{"compound": "amorphous SiO2 with 1.4 free OH per nm²", "system": "etch step (*O)3Si(OH) + HF(g) → (*O)2SiF(OH) + *OH (HF breaking the Si-O back bond), at the Si that starts bonded to O at 1.62, O at 1.64, O at 1.64 and O at 1.66 Å, whose 1.64 Å bond breaks, 1.45 nm² cell", "method": "HSE06-D3(BJ)//r²SCAN+rVV10", "remark": "one patch of a glass that a learned potential made; one site of one small amorphous model; the surface is metastable, as it has a lower form", "calculated HOMO–LUMO gap of the thin slab before the step, including surface states [eV]": 6.90, "HOMO level of the slab before the etch step (E_vac = 0) [eV]": -8.95, "vacuum-aligned LUMO level of the starting slab [eV]": -2.05, "calculated gap between the highest occupied and lowest unoccupied levels of the thin slab with adsorbed products, including surface states [eV]": 7.02}
{"compound": "H-terminated Si(111) (one H per surface Si atom)", "system": "etch step (*Si)3Si• + PF5(g) → (*Si)3SiF + PF4(g) (the dangling bond taking F from PF5), lateral cell size: 1.15 nm²", "method": "r²SCAN+rVV10", "remark": "its k-points omit Γ, so the gap may be too wide", "calculated HOMO–LUMO gap of the thin slab before the step, including surface states [eV]": 1.10, "calculated electronic band gap of the thin slab in the transition structure, with surface states included [eV]": 0.76, "calculated thin-slab band gap including surface states after the reaction step and removal of any gaseous product [eV]": 1.42}
{"compound": "hydrogen-passivated Ge(100)-2×1 surface with one hydrogen atom on each dimer atom", "system": "etch step (*Ge)2(*GeH)GeH + MeOH(g) → (*Ge)2(*GeH)Ge(OCH3) + H2(g) (MeOH replacing H), lateral cell size: 1.28 nm²", "method": "HSE06-D3(BJ)//r²SCAN+rVV10", "remark": "its k-points omit Γ, so the gap may be too wide", "calculated HOMO–LUMO gap of the thin slab before the step, including surface states [eV]": 1.74, "HOMO level of the slab before the etch step (E_vac = 0) [eV]": -5.11, "vacuum-aligned LUMO level of the starting slab [eV]": -3.36, "calculated electronic band gap of the thin slab in the transition structure, with surface states included [eV]": 1.73, "calculated thin-slab band gap including surface states after the reaction step and removal of any gaseous product [eV]": 1.74, "highest occupied energy level of the slab relative to vacuum after the reaction step and removal of any gaseous product [eV]": -5.20}
{"compound": "a-Si3N4 with 4.3 NH2/nm² and 4.3 NH/nm²", "system": "etch step (*N)2SiF2 + HF(g) + H2O(g) → (*N)SiF3 + *NH + H2O(g) (HF breaking the Si-N back bond, with H2O as the proton's relay; once the site has reacted with 1 HF), at the silicon atom that originally has 1.59 and 1.61 Å Si-F bonds and 1.73 and 1.75 Å Si-N bonds, losing the 1.73 Å bond, 1.16 nm² per cell", "method": "HSE06-D3(BJ)//r²SCAN+rVV10", "remark": "its edge-sharing tetrahedra may be unusually reactive; one patch of a glass that a learned potential made; one site of one small amorphous model; the surface is metastable, as it has a lower form", "calculated thin-slab band gap including surface states after the reaction step and removal of any gaseous product [eV]": 4.72, "highest occupied energy level of the slab relative to vacuum after the reaction step and removal of any gaseous product [eV]": -5.57, "lowest unoccupied energy level of the slab relative to vacuum after the reaction step and removal of any gaseous product [eV]": -0.85}
{"compound": "Si0.5Ge0.5(100)-(2×1), with one H on each dimer atom", "system": "etch step (*Ge)(*GeH)(*Si)Si(OH) + H2O(g) → (*GeH)(*Si)Si(OH)2 + *GeH (H2O breaking the Si-Ge back bond), at the Si that starts bonded to O at 1.66, Si at 2.36, Ge at 2.40 and Ge at 2.47 Å, whose 2.40 Å bond breaks, 1.22 nm² cell", "method": "HSE06-D3(BJ)//r²SCAN+rVV10", "remark": "its k-points omit Γ, so the gap may be too wide; one random arrangement of the alloy", "calculated HOMO–LUMO gap of the thin slab before the step, including surface states [eV]": 2.02, "HOMO level of the slab before the etch step (E_vac = 0) [eV]": -5.15, "vacuum-aligned LUMO level of the starting slab [eV]": -3.13, "calculated electronic band gap of the thin slab in the transition structure, with surface states included [eV]": 1.85, "calculated gap between the highest occupied and lowest unoccupied levels of the thin slab with adsorbed products, including surface states [eV]": 2.15}